Calculated properties

Al_Ru defect 3.0 Å below the Ru(10-10) surface
functional: rev-vdW-DF2
remark: this method missed its lab check on pure metals
substitutional formation energy E_form (Al supplied by solid aluminum, Ru removed to solid ruthenium): -0.56 eV
segregation energy relative to the equivalent site 4.6 Å below the surface (negative if this site is favored): 0.03 eV

Ruddlesden-Popper Sr3Ti2O7 with 2 Zr for Ti in 2 formula units, lowest arrangement found, stress-free, space group P21, the ideal Ruddlesden-Popper cell's axes a ≤ b
functional: LDA
remark: the same calculation in r2SCAN+rVV10 missed its lab check; functionals disagree on whether it's polar; the cell is polar, so this may be a frozen ferroelectric's response
soft-mode frequency along the a axis: 64 cm^-1
ω_soft (E ∥ b): 64 cm^-1
ω_soft (E ∥ c): 188 cm^-1
a-axis soft-mode contribution normalized to the a-axis ionic dielectric constant: 0.15
relative weight of the soft mode in the phonon part of the permittivity (E ∥ b): 0.15
soft-mode share of the c-axis lattice permittivity: 0.15

GaN, defect pair of the nitrogen self-interstitial and the nitrogen self-interstitial, global-minimum configuration found for each charge state
functional: DD-r²SCAN
remark: not checked against measurements
defect relaxation volume for q = 0: 19.0 Å3
slope of the defect formation energy versus biaxial strain in the (001) plane (tensile positive) for charge state 0: -338 meV/%
dE_f/dε for uniaxial stress ∥ [100] (ε > 0 in tension, q = 0, min. over orientations): -180 meV/%
maximum ∂E_form/∂ε over orientations, uniaxial tension along [100] with lateral relaxation, charge state 0: -16 meV/%

PO* → O* + P* on Al/Co-terminated CoAl(110)
functional: rev-vdW-DF2
remark: not checked against measurements
surface reaction energy ΔE, each adsorbate in its own cell: -0.53 eV

glassy InGaZnO4, O atom (bonded to 2 In, 1 Ga and 1 Zn at 1.84 to 2.27 Å), pristine structure from quench run 4
functional: r²SCAN with semicore states
remark: such values missed their lab check; a learned potential made the glass
¹⁷O quadrupole coupling constant (C_Q): -2.86 MHz

perovskite SrHfO3 with 1 Sc for Hf and 1 Nb for Hf in 8 formula units, lowest arrangement found, stress-free, space group P-1, pseudocubic axes a ≤ b ≤ c, single domain at 0 K and fixed strain
functional: PBEsol
remark: the same calculation in r2SCAN+rVV10 missed its lab check
mean static relative permittivity: 35.8
a-axis static dielectric constant: 33.5
static ε_r along b: 37.3
static relative permittivity along the c axis: 36.6

low-density amorphous SiO2, one CO2 molecule, saddle point at a single cell's diffusion bottleneck, in an Si9O9 ring, centered 2.34 Å from the closest atom of the guest-free glass, closest contact d(C–O) = 2.56 Å
functional: r²SCAN+rVV10
remark: the glass is a bond-switching model
overall charge on the molecule by Bader partitioning: -0.02 e
internuclear distance of the longest bond in the molecule: 1.170 Å
largest single-atom displacement of the glass network: 0.49 Å
strain energy of the glass network: 0.33 eV

amorphous In-Ga-Zn oxide (In:Ga:Zn = 5:1:3), In atom (with a share of the trapped electrons; neighbours O at 2.15, 2.19, 2.23 and 2.34 Å; nearest metal Zn at 2.61 Å; 3.88 Å from the defect) at interstitial H (charge -1; as a hydroxyl; nearest metals Zn at 2.3 Å, Zn at 2.6 Å, Zn at 2.6 Å, In at 2.7 Å and Ga at 3.0 Å)
functional: LAK ΔSCF on r²SCAN geometries
remark: not checked against measurements; a learned potential made the glass; it may ionize in a larger cell; metals trap two of the electrons, and in HSE06 such forms are almost never as stable as charge +1; without the cell's charged background, about 0.2 eV higher per unit of positive charge
In 3d chemical shift in binding energy, referenced to the average of all In sites in the defect-free film: -0.25 eV